{"compound": "LiInMo2O8", "space_group": "C2/c", "method": "DFT-r2SCAN", "5s orbital population per In atom (occupied states)": 0.5, "normalized first moment of the occupied In 5s projected density of states about the VBM [eV]": -4.88, "5p orbital population per In atom (occupied states)": 0.7, "normalized first moment of the occupied In 5p projected density of states about the VBM [eV]": -3.38, "4d orbital population per Mo atom (occupied states)": 3.3, "normalized first moment of the occupied Mo 4d projected density of states about the VBM [eV]": -3.83}
{"compound": "C6H18MnN4Se3Sn", "space_group": "P-1", "method": "r2SCAN+rVV10", "4p orbital population per Se atom (occupied states)": 4.7, "normalized first moment of the occupied Se 4p projected density of states about the VBM [eV]": -2.10}
{"compound": "LaCdAsO", "space_group": "P4/nmm", "method": "DFT-r2SCAN", "4s orbital population per As atom (occupied states)": 1.8, "normalized first moment of the occupied As 4s projected density of states about the VBM [eV]": -10.55, "4p orbital population per As atom (occupied states)": 4.4, "normalized first moment of the occupied As 4p projected density of states about the VBM [eV]": -2.26, "2p orbital population per O atom (occupied states)": 4.7, "normalized first moment of the occupied O 2p projected density of states about the VBM [eV]": -3.75}
{"compound": "Mg3Ru2IrSn3", "space_group": "P-62m", "method": "DFT-r2SCAN", "5p orbital population per Sn atom (occupied states)": 3.0, "DOS-weighted average of E − E_F over occupied Sn 5p states [eV]": -3.50}
{"compound": "Lu2O3", "space_group": "R-3c", "method": "DFT-r2SCAN", "5d orbital population per Lu atom (occupied states)": 1.2, "normalized first moment of the occupied Lu 5d projected density of states about the VBM [eV]": -2.48, "4f orbital population per Lu atom (occupied states)": 14, "normalized first moment of the occupied Lu 4f projected density of states about the VBM [eV]": -1.56, "2p orbital population per O atom (occupied states)": 4.9, "normalized first moment of the occupied O 2p projected density of states about the VBM [eV]": -1.89}
{"compound": "ZrAu2Zn8", "space_group": "Immm", "method": "DFT-r2SCAN", "4d orbital population per Zr atom (occupied states)": 4.0, "DOS-weighted average of E − E_F over occupied Zr 4d states [eV]": -2.19, "5d orbital population per Au atom (occupied states)": 9.7, "DOS-weighted average of E − E_F over occupied Au 5d states [eV]": -5.17, "3d orbital population per Zn atom (occupied states)": 10, "DOS-weighted average of E − E_F over occupied Zn 3d states [eV]": -7.78}
{"compound": "Ta2NbSe4", "space_group": "C2/m", "method": "DFT-r2SCAN", "5d orbital population per Ta atom (occupied states)": 4.0, "DOS-weighted average of E − E_F over occupied Ta 5d states [eV]": -2.94, "4d orbital population per Nb atom (occupied states)": 4.2, "DOS-weighted average of E − E_F over occupied Nb 4d states [eV]": -2.64, "4p orbital population per Se atom (occupied states)": 4.4, "DOS-weighted average of E − E_F over occupied Se 4p states [eV]": -4.37}
{"compound": "BaCaPt2Sn2", "space_group": "P-3m1", "method": "DFT-r2SCAN", "5p orbital population per Ba atom (occupied states)": 6.0, "DOS-weighted average of E − E_F over occupied Ba 5p states [eV]": -13.70, "5d orbital population per Pt atom (occupied states)": 9.2, "DOS-weighted average of E − E_F over occupied Pt 5d states [eV]": -2.93, "5s orbital population per Sn atom (occupied states)": 1.6, "DOS-weighted average of E − E_F over occupied Sn 5s states [eV]": -7.42}
{"compound": "SnC5ONH4SCl", "space_group": "P-1", "method": "r2SCAN+rVV10", "2p orbital population per N atom (occupied states)": 2.3, "normalized first moment of the occupied N 2p projected density of states about the VBM [eV]": -6.94, "1s orbital population per H atom (occupied states)": 0.6, "normalized first moment of the occupied H 1s projected density of states about the VBM [eV]": -6.33, "5s orbital population per Sn atom (occupied states)": 1.8, "normalized first moment of the occupied Sn 5s projected density of states about the VBM [eV]": -4.42}
{"compound": "KCdCrCl6", "space_group": "P-31c", "method": "r2SCAN+U+rVV10", "3p orbital population per Cl atom (occupied states)": 5.6, "normalized first moment of the occupied Cl 3p projected density of states about the VBM [eV]": -1.53}
{"compound": "CoCl3F4", "space_group": "P-1", "method": "r2SCAN+U+rVV10", "3d orbital population per Co atom (occupied states)": 6.6, "DOS-weighted average of E − E_F over occupied Co 3d states [eV]": -4.49, "3p orbital population per Cl atom (occupied states)": 4.6, "DOS-weighted average of E − E_F over occupied Cl 3p states [eV]": -2.90, "2p orbital population per F atom (occupied states)": 5.6, "DOS-weighted average of E − E_F over occupied F 2p states [eV]": -2.35}
{"compound": "Ca7Ag3N2", "space_group": "Cmmm", "method": "DFT-r2SCAN", "4d orbital population per Ag atom (occupied states)": 9.9, "DOS-weighted average of E − E_F over occupied Ag 4d states [eV]": -4.78, "2p orbital population per N atom (occupied states)": 4.9, "DOS-weighted average of E − E_F over occupied N 2p states [eV]": -2.32}
{"compound": "TlCuNpSe3", "space_group": "Cmcm", "method": "r2SCAN+rVV10", "6s orbital population per Tl atom (occupied states)": 1.9, "normalized first moment of the occupied Tl 6s projected density of states about the VBM [eV]": -4.42, "6p orbital population per Tl atom (occupied states)": 0.9, "3d orbital population per Cu atom (occupied states)": 9.7, "normalized first moment of the occupied Cu 3d projected density of states about the VBM [eV]": -1.98, "6d orbital population per Np atom (occupied states)": 2.4}
{"compound": "Ba2RhIrIn4", "space_group": "Amm2", "method": "DFT-r2SCAN", "5s orbital population per In atom (occupied states)": 1.3, "DOS-weighted average of E − E_F over occupied In 5s states [eV]": -5.59, "5p orbital population per In atom (occupied states)": 2.2, "DOS-weighted average of E − E_F over occupied In 5p states [eV]": -2.59}
{"compound": "RhGeTe3", "space_group": "R-3", "method": "r2SCAN+rVV10", "4d orbital population per Rh atom (occupied states)": 8.3, "normalized first moment of the occupied Rh 4d projected density of states about the VBM [eV]": -2.63, "4s orbital population per Ge atom (occupied states)": 1.4, "normalized first moment of the occupied Ge 4s projected density of states about the VBM [eV]": -9.18, "4p orbital population per Ge atom (occupied states)": 2.6, "5s orbital population per Te atom (occupied states)": 1.8}
{"compound": "Hg3MoSe2F6", "space_group": "P-1", "method": "r2SCAN+U", "5d orbital population per Hg atom (occupied states)": 9.9, "normalized first moment of the occupied Hg 5d projected density of states about the VBM [eV]": -6.48, "4d orbital population per Mo atom (occupied states)": 3.4, "normalized first moment of the occupied Mo 4d projected density of states about the VBM [eV]": -3.84, "4p orbital population per Se atom (occupied states)": 4.6, "normalized first moment of the occupied Se 4p projected density of states about the VBM [eV]": -2.89}
{"compound": "metascolecite (CaAl2Si3O10·2H2O)", "method": "DFT-r2SCAN", "2p orbital population per O atom (occupied states)": 5.2, "normalized first moment of the occupied O 2p projected density of states about the VBM [eV]": -2.46}
{"compound": "CoFeP2O7", "space_group": "P1", "method": "r2SCAN+U", "3d orbital population per Co atom (occupied states)": 7.2, "normalized first moment of the occupied Co 3d projected density of states about the VBM [eV]": -3.17, "3d orbital population per Fe atom (occupied states)": 6.2, "normalized first moment of the occupied Fe 3d projected density of states about the VBM [eV]": -3.25, "3p orbital population per P atom (occupied states)": 0.9, "normalized first moment of the occupied P 3p projected density of states about the VBM [eV]": -6.76}
{"compound": "TlNiAlF6", "space_group": "P312", "method": "r2SCAN+U", "6s orbital population per Tl atom (occupied states)": 1.9, "normalized first moment of the occupied Tl 6s projected density of states about the VBM [eV]": -1.43, "6p orbital population per Tl atom (occupied states)": 0.3, "normalized first moment of the occupied Tl 6p projected density of states about the VBM [eV]": -3.50, "3d orbital population per Ni atom (occupied states)": 8.1, "normalized first moment of the occupied Ni 3d projected density of states about the VBM [eV]": -1.93}
{"compound": "Na3AmSb2", "space_group": "P-3m1", "method": "r2SCAN+rVV10", "6d orbital population per Am atom (occupied states)": 1.9, "5f orbital population per Am atom (occupied states)": 6.7, "DOS-weighted average of E − E_F over occupied Am 5f states [eV]": -0.56, "5s orbital population per Sb atom (occupied states)": 1.6, "DOS-weighted average of E − E_F over occupied Sb 5s states [eV]": -8.39, "5p orbital population per Sb atom (occupied states)": 4.1}
{"compound": "Yb4As3", "space_group": "I-43d", "method": "r2SCAN+rVV10", "5d orbital population per Yb atom (occupied states)": 1.7, "4f orbital population per Yb atom (occupied states)": 13.7, "DOS-weighted average of E − E_F over occupied Yb 4f states [eV]": -0.48, "4s orbital population per As atom (occupied states)": 1.3, "DOS-weighted average of E − E_F over occupied As 4s states [eV]": -10.74, "4p orbital population per As atom (occupied states)": 3.8}
{"compound": "Ba5Ru2O9Cl2", "space_group": "P63/mmc", "method": "DFT-r2SCAN", "5p orbital population per Ba atom (occupied states)": 5.9, "normalized first moment of the occupied Ba 5p projected density of states about the VBM [eV]": -11.63, "4d orbital population per Ru atom (occupied states)": 5.6, "normalized first moment of the occupied Ru 4d projected density of states about the VBM [eV]": -4.06, "2p orbital population per O atom (occupied states)": 5.1, "normalized first moment of the occupied O 2p projected density of states about the VBM [eV]": -2.65}
{"compound": "spinel Y2MgS4", "method": "DFT-r2SCAN", "4d orbital population per Y atom (occupied states)": 1.7, "3p orbital population per S atom (occupied states)": 5.0, "normalized first moment of the occupied S 3p projected density of states about the VBM [eV]": -1.59}
{"compound": "RhIrZn2", "space_group": "Fm-3m", "method": "DFT-r2SCAN", "4d orbital population per Rh atom (occupied states)": 8.7, "DOS-weighted average of E − E_F over occupied Rh 4d states [eV]": -1.98, "5d orbital population per Ir atom (occupied states)": 8.5, "DOS-weighted average of E − E_F over occupied Ir 5d states [eV]": -2.12, "3d orbital population per Zn atom (occupied states)": 10, "DOS-weighted average of E − E_F over occupied Zn 3d states [eV]": -6.70}
{"compound": "Sr4LaFe4CrO15", "space_group": "Cm", "method": "r2SCAN+U", "3d orbital population per Cr atom (occupied states)": 3.9, "normalized first moment of the occupied Cr 3d projected density of states about the VBM [eV]": -3.96, "2p orbital population per O atom (occupied states)": 5.1, "normalized first moment of the occupied O 2p projected density of states about the VBM [eV]": -2.63}
{"compound": "NiAu2Sn2", "space_group": "I41/amd", "method": "DFT-r2SCAN", "3d orbital population per Ni atom (occupied states)": 9.0, "DOS-weighted average of E − E_F over occupied Ni 3d states [eV]": -1.91, "5d orbital population per Au atom (occupied states)": 9.7, "DOS-weighted average of E − E_F over occupied Au 5d states [eV]": -4.86, "5s orbital population per Sn atom (occupied states)": 1.6, "DOS-weighted average of E − E_F over occupied Sn 5s states [eV]": -7.43}
{"compound": "C4H8AgNO2S", "space_group": "P212121", "method": "r2SCAN+rVV10", "4d orbital population per Ag atom (occupied states)": 9.8, "normalized first moment of the occupied Ag 4d projected density of states about the VBM [eV]": -2.33, "2p orbital population per C atom (occupied states)": 2.6, "normalized first moment of the occupied C 2p projected density of states about the VBM [eV]": -6.11, "2p orbital population per O atom (occupied states)": 4.7, "normalized first moment of the occupied O 2p projected density of states about the VBM [eV]": -4.05}
{"compound": "UBN", "space_group": "Cmcm", "method": "DFT-r2SCAN", "2p orbital population per N atom (occupied states)": 3.7, "DOS-weighted average of E − E_F over occupied N 2p states [eV]": -5.19}
{"compound": "AgAu5In", "space_group": "C2/c", "method": "DFT-r2SCAN", "4d orbital population per Ag atom (occupied states)": 9.9, "DOS-weighted average of E − E_F over occupied Ag 4d states [eV]": -4.45, "5d orbital population per Au atom (occupied states)": 9.7, "DOS-weighted average of E − E_F over occupied Au 5d states [eV]": -4.46, "5s orbital population per In atom (occupied states)": 1.4, "DOS-weighted average of E − E_F over occupied In 5s states [eV]": -5.82}
{"compound": "Zr3Ni4Si4", "space_group": "Immm", "method": "DFT-r2SCAN", "4d orbital population per Zr atom (occupied states)": 3.2, "DOS-weighted average of E − E_F over occupied Zr 4d states [eV]": -2.90, "3d orbital population per Ni atom (occupied states)": 8.9, "DOS-weighted average of E − E_F over occupied Ni 3d states [eV]": -2.51, "3p orbital population per Si atom (occupied states)": 3.1, "DOS-weighted average of E − E_F over occupied Si 3p states [eV]": -3.82}
{"compound": "Ba2NpRuO6", "space_group": "Fm-3m", "method": "r2SCAN+U", "4d orbital population per Ru atom (occupied states)": 5.9, "DOS-weighted average of E − E_F over occupied Ru 4d states [eV]": -3.81, "2p orbital population per O atom (occupied states)": 4.9, "DOS-weighted average of E − E_F over occupied O 2p states [eV]": -4.24}
{"compound": "CoNbTe5", "space_group": "Cmcm", "method": "r2SCAN+rVV10", "3d orbital population per Co atom (occupied states)": 8.0, "DOS-weighted average of E − E_F over occupied Co 3d states [eV]": -1.46, "4d orbital population per Nb atom (occupied states)": 4.3, "DOS-weighted average of E − E_F over occupied Nb 4d states [eV]": -2.53, "5s orbital population per Te atom (occupied states)": 1.8, "DOS-weighted average of E − E_F over occupied Te 5s states [eV]": -11.28}